Computed values

| crystal | symmetry | system | functional | remark | defect formation energy [eV] |
|---|---|---|---|---|---|
| Hf3TiO8 (hafnium titanium oxide) | I-42m | neutral Hf vacancy defect (Vac(Hf)) (8-fold site), 24-atom supercell, elemental reference states | LDA | doubtful: it includes the strain energy of another functional's geometry | 17.64 |